Computed values

cluster of 4 Mo atoms on Ta(110) (unreacted with the surface) was studied in DFT-PBEsol (remark: the same calculation in r2SCAN+rVV10 missed its lab check), where its energy of the heaped or upright form less the flat-lying form equals 2.04 eV.
Within PBE0-D3(BJ)//ωB97X-D3(BJ), the gas-phase dissociation TaMe5 → TaMe4 + CH3 (remark: not checked against measurements; a structure keeps a stray imaginary mode) is found to have a bond cleavage energy at 0 K of 2.32 eV.
initially bare GaN(10-10), after adsorbing 9.1 HCl per nm² (0.99 nm² cell) was studied in r2SCAN+rVV10 (remark: a rebuilt layer, which a real surface needn't reach), where its ΔV_vac relative to the unmodified surface, referenced to the bulk-like potential in the slab interior equals 2.41 eV.
Within rev-vdW-DF2//r2SCAN+rVV10, SiH3(NMe2) adsorbed on chlorinated rutile TiO2(110), with 2.6 terminal Cl and 2.6 bridging Cl per nm² (coverage 0.87 per nm², intact) (remark: not checked against measurements; depends on the slab's thickness; at best metastable, as a reacted form is lower in r2SCAN+rVV10) is found to have an adsorption energy, defined as E(adsorbate/surface) − E(surface) − E(free adsorbate) of -0.83 eV.
Within ωB97M-V/SMD//B3LYP-D4 with no outer waters, the aqueous conversion of [WO(HO2)(H2O2)(O2)(OH)] (roughly pentagonal bipyramidal, singlet, ligand bound by 3 O and 2 OH, protonated at O and coordinated O ×2) to [WO(HO2)2(O2)(H2O)] (pentagonal bipyramidal, singlet, ligand bound by 4 O and 1 OH, protonated at O and coordinated O) (balanced by liquid water; ligand, in any protonation state: peroxide) (remark: not checked against measurements) is found to have a standard Gibbs energy difference (products − reactants) at 25 °C of 1.3 kJ/mol.
the aqueous cleavage of the Si-N bond of Si(NH2)2F-NHSiH3 (a cluster model of silicon nitride) by water (helped by acetic acid) (3 further explicit waters, etchant at 1 mol/L, associative path) was studied in r2SCAN-D4/SMD//B3LYP-D4 (remark: this method missed its lab check; in ωB97M-V/SMD it lies below a neighboring minimum, so is no barrier from that side), where its TS2 free energy referenced to the free reactants (H-transfer step, T = 25 °C) equals -15.1 kJ/mol.
a single gas-phase pair of neutral Ga and Re atoms (lowest electronic state found, relative to the separate atoms) was studied in scalar-relativistic CCSD(T) (remark: not checked against measurements), where its potential energy of interaction with the atoms 0.9 Å apart equals 280.4 eV.
Within rev-vdW-DF2, Mo(110) with adsorbed BH2Cl (remark: this method missed its lab check) is found to have an energy of adsorption (negative = exothermic) of -2.73 eV and a formation energy (gas-phase references: BH3, HCl, H2) of -3.69 eV.
Within DFT-r2SCAN, an O atom (bonded to 3 Ga; 3.35 Å from the defect) at an O vacancy holding one H (charge -1; as H on metal; the missing O was bonded to 3 Ga; nearest metals Ga at 1.7 Å, Ga at 1.8 Å, Ga at 2.5 Å, Ga at 3.0 Å and Ga at 3.7 Å) in non-crystalline Ga2O3 (remark: not checked against measurements; a learned potential made the glass; metals trap two of the electrons, and in HSE06 such forms are almost never as stable as charge +1; without the cell's charged background, about 0.2 eV higher per unit of positive charge; with the core hole its sign may differ) is found to have an initial-state contribution to the O 1s binding energy shift from the average over O atoms in the defect-free film of -0.50 eV and an initial-state O 1s core-level binding energy shift relative to the same atom in the defect-free structure of -0.52 eV.
tetragonal P42/nmc ZrO2 with Ce substituting 6.25% of the cations (clamped to the polar phase's (111) plane at -3% biaxial strain, in its own lowest orientation, one quasi-random Zr30Ce2O64 cell) was studied in DFT-r2SCAN (remark: not checked against measurements; the tetragonal cell is distorted, and is tetragonal only on average), where its pseudocubic short-axis length equals 5.167 Å, its second-longest pseudocubic lattice parameter equals 5.180 Å and its longest edge of the pseudocubic cell equals 5.368 Å.
an O vacancy with added H near the interface of amorphous SiO2 on amorphous InGaZnO4 (model 2) (0.5 Å into the amorphous SiO2 from interface 2) was studied in DFT-HSE06 (remark: one site in one model; includes a wider rearrangement of the stack; not checked against measurements), where its E_B, positive when bound, relative to interstitial H 5.0 Å deep in amorphous SiO2, E_F = E_CBM of amorphous InGaZnO4 equals 1.57 eV.
Within RPBE//rev-vdW-DF2, the decomposition of chemisorbed or physisorbed CH3C(CH)NCHCHNC(CH2)CH3 to surface-bound CH3C(CH)NCHCHNC(CH)CH3 and H on Al/Ni-terminated NiAl(110) is found to have an activation energy from the adsorbed reactant of 0.22 eV.
Al [Fm-3m] (in shear on (110) along [001], other stresses relaxed) was studied in DFT-r2SCAN (remark: not checked against measurements; approximate; only a few wavevectors were tested), where its critical true stress σ_c (phonon instability occurs first) equals 8.59 GPa and its shear strain (engineering) at the first loss of stability equals 20.3 %.
An In atom (bonded to 5 O; to 6 O without the defect; 3.09 Å from the defect) at interstitial H (charge +1; as a hydroxyl; nearest metals In at 2.5 Å, In at 2.8 Å, In at 2.9 Å, In at 3.1 Å and In at 3.1 Å) in amorphous In-Ga-Zn oxide (In:Ga:Zn = 3:1:1) was studied in DFT-r2SCAN (remark: such values missed their lab check, which had only other elements; a learned potential made the glass), where its ¹¹⁵In quadrupolar coupling constant C_Q equals 123 MHz and its η (EFG) equals 0.64.
Within PW6B95-D3(BJ)//ωB97X-D3(BJ), the product complex of the gas-phase abstraction TaI5 + CH3 → TaI4 + CH3I (doublet) (remark: not checked against measurements; strong spin-orbit coupling is left out) is found to have an enthalpy relative to the separated reactants at 298 K of -86.3 kJ/mol.
An N atom (in C6H6N; bonded to H and C, and to Ru of the surface) of the adsorbed product of the step aniline → NHPh* + H* (aniline dissociates at a bond to H) on bare Ru(0001) (coverage 0.99 per nm²) was studied in PBEsol ΔSCF on r2SCAN+rVV10 geometries (remark: its lab check passed, but had no case like this; the product may have lower forms), where its N 1s BE (vs. E_F, one-point calibration to experiment) equals 397.56 eV.